Computed values

post-perovskite CaIrO3; r2SCANh; local spin moment on Ir: 0.46 μ_B